Ag₂FeS₂Se₂Sn (space group Pc) by PBEsol (remark: not the ground state) => average distance from Se to its 4 nearest neighbors 2.557 Å, average distance from S to its 4 nearest neighbors 2.426 Å
perovskite LaO₃Sc, Cd replacing Sc, site fraction 1/8 by r2SCAN => net magnetic moment of the simulation cell (spin only) 1 μB, largest single-site spin moment (m_max) 0.167 μB
RhNiCuZn (space group F-43m), Cd substituting for Cu, 1 in 8 by AM05 => N(E) within ~0.4 eV of EF 1.242 states/eV per atom
AuCuPd₂Sn₄ (101̄0) (space group P3̄m1), 10.7 Å slab by PET-MAD-S 1.6 (machine-learned potential) => γ_surf 0.84 J m-2
ScPd4Au5 (space group P-1) by PBEsol => volume per atom 16.1 Å3/atom
AlCo₂Mo (space group Fm3̄m) by PBEsol => lowest q = 0 optical phonon frequency ν_opt (minus sign if imaginary) 202.2 cm^-1
CN₅Ta₅W (space group Pm), S replacing N (site 1 of 5), site fraction 1/10 by HSE06 => substitution energy E_sub 3.09 eV
CaGa₂Pt (010) (space group Cmcm), 5.0 Å slab by r2SCAN => average nearest-neighbor distance 2.710 Å, vertical distance between the film's topmost and bottommost nuclei 3.613 Å, separation of the closest pair of atoms 2.577 Å
GeSbTe₃, nanosheet by v2-sregTM => electron work function 4.99 eV
HgSe₃Te₃Zn₅ (space group Cm), neutral Zn vacancy (site 4 of 5), vs. pure elements, 36 atoms/cell by HSE06 (remark: doubtful: it includes the strain energy of another functional's geometry) => E_f 3.37 eV
AgBC₄N₄ (space group P4̄3m), Cr replacing B, site fraction 1/4 by r2SCAN+rVV10 => substitution energy E_sub 3.42 eV
Pb₆SrY (space group Fm3̄m), Ag replacing Pb, site fraction 1/24 by r2SCAN => N(E) within ~0.4 eV of EF 0.429 states/eV per atom
Al₈MgNi₄ (space group C2/m), neutral Ni-on-Al antisite defect (10-fold site), supercell of 26 atoms by PBEsol => N(E) within ~0.4 eV of EF 0.382 states/eV per atom
FeNi2 (space group Cmcm), (001) surface, 3.5 Å film by HISS => theoretical bandgap 0.00 eV
Ba₃O₄Pb (space group Amm2) by HSE06+D3 => crystallographic density Dx 7.004 g/cm3, average nearest-neighbor distance 2.499 Å, lattice parameter a 5.338 Å, cell parameter along the b axis 7.857 Å, unit cell dimension c 7.723 Å, average distance from Pb to its 4 nearest neighbors 2.433 Å
BaNbO₈P₂ (space group C2/m), Cl replacing O (site 2 of 3), site fraction 1/24 by MACE-MPA-0 (machine-learned potential) => substitution energy E_sub 3.05 eV
Al2PAs (space group P-6m2) by rev-vdW-DF2 => N(E) within ~0.4 eV of EF 0.210 states/eV per atom
As₂BaFeRh (100) (space group I4̄m2), 6.0 Å slab by r2SCAN+rVV10 => net spin moment 0.49 μ_B/atom
Ta4VMoC4 (space group P-1), Zr substituting for Ta (site 2 of 2), 1 in 12 by N12 (remark: doubtful: it includes the strain energy of another functional's geometry) => substitution energy E_sub -0.02 eV
Cl₈Hg₂PdRb₂ (space group C2/m), Se replacing Cl (1-fold site), site fraction 1/16 by HSE06 => theoretical largest Eg near the Fermi energy 1.840 eV, theoretical E_gap (HOMO-LUMO) 1.840 eV, net magnetic moment of the simulation cell (spin only) 1 μB, largest single-site spin moment (m_max) 0.401 μB
Ir₂Rh (001) (space group Immm), 8.1 Å slab by PBEsol => N(E) within ~0.2 eV of EF 1.341 states/eV per atom
cinnabar-type HgO, Se replacing O, site fraction 1/12 by MACE-MPA-0+D3(BJ) (machine-learned potential) => substitution energy E_sub 0.97 eV
AuSiY (space group P6₃mc), La replacing Y, site fraction 1/8 by HSE06 => N(E) within ~0.4 eV of EF 0.320 states/eV per atom
Co₃Ni₃Pd (100) (space group I4mm), 5.0 Å slab by PBEsol => N(E) within ~0.2 eV of EF 1.342 states/eV per atom, DOS spin polarization near EF -76.19 %, largest single-site spin moment (m_max) 1.944 μB